Crystal; Space group; Method; Remark; Result
Sr2Zn7; R-3m; r2SCAN; -; "absorptive part of the interband relative permittivity at 3 eV 9.2; absorptive part of the interband relative permittivity at 5 eV 4.3"
As2Er2Ni; P6_3/mmc, #194; r2SCAN; -; "elastic stiffness C11 188 GPa; elastic stiffness C12 86.3 GPa; elastic stiffness C13 69.2 GPa; elastic stiffness C33 144 GPa; elastic stiffness C44 66.3 GPa"
Cs2Se3Sn2; P-1, #2; r2SCAN+rVV10; -; "DOS effective mass md* of the conduction band 1.0 m₀; CB effective density of states at 300 K 2.6e+19 cm⁻³; energy offset of the second conduction band from the first 0.48 eV; hole effective mass 0.89 m₀; hole DOS mass mdh 2.0 m₀; effective density of states for holes at T = 300 K 6.9e+19 cm⁻³"
CsHPSe3; C2/m, #12; r2SCAN+rVV10; -; energy separation ΔE to the next valence band 0.28 eV
AuCa2Pt2; Immm, #71; r2SCAN; -; "elastic stiffness C44 23.5 GPa; elastic stiffness C55 22.3 GPa; elastic stiffness C66 43.1 GPa"
RbLi(NH2)2; Pnma; r2SCAN+rVV10 shifted to the HSE06 gap; -; "direct absorption onset at α = 1 μm⁻¹ 4.44 eV; calculated absorption onset relative to the band gap 0.33 eV; direct absorption onset at α = 10 μm⁻¹ 6.38 eV; α_dir(589 nm) 0.00 per μm; theoretical maximum power conversion efficiency of a 0.5 μm thick solar cell from direct absorption 0.0 %"
CeCr2O6V; R3, #146; r2SCAN+U; -; "effective mass of electrons in the (001) plane 15 m₀; electron effective mass along [001] 11 m₀"
As2HfRh7; I4/mmm, #139; r2SCAN; metallic, and in good metals electrons carry most of the heat; "bulk-to-shear modulus ratio 2.49; longitudinal wave speed cL 5.44 km s⁻¹; sound velocity vT (shear mode) 2.78 km s⁻¹; average sound speed v_avg 3.11 km s⁻¹; T_Debye 374 K; minimum lattice contribution to the thermal conductivity 0.99 W/m·K"
MgSeO4; Pnma; r2SCAN; -; me* 0.56 m₀
AsCCr3; Cmcm, #63; r2SCAN; -; "plasma frequency 1.71 eV; Fermi-surface rms average of vF 2.17 ×10⁵ m/s; product of electrical resistivity ρ and carrier mean free path λ 38.3 ×10⁻¹⁶ Ω m²; min. plasma freq. 1.23 eV; largest principal value of ωp 2.11 eV; product of resistivity and electron mean free path along the most favourable axis 26.4 ×10⁻¹⁶ Ω m²"
Be2H7LiNa2; P-42_1m, #113; r2SCAN; -; "elastic stiffness C11 49.3 GPa; elastic stiffness C12 21.5 GPa; elastic stiffness C13 13.2 GPa; elastic stiffness C33 55.2 GPa; elastic stiffness C44 16.7 GPa; elastic stiffness C66 23.3 GPa"
PtYZn11; C2/m, #12; r2SCAN; -; "plasma frequency 5.18 eV; Fermi-surface rms average of vF 7.03 ×10⁵ m/s; product of electrical resistivity ρ and carrier mean free path λ 13.7 ×10⁻¹⁶ Ω m²; min. plasma freq. 4.67 eV; largest principal value of ωp 5.63 eV; product of resistivity and electron mean free path along the most favourable axis 12.1 ×10⁻¹⁶ Ω m²"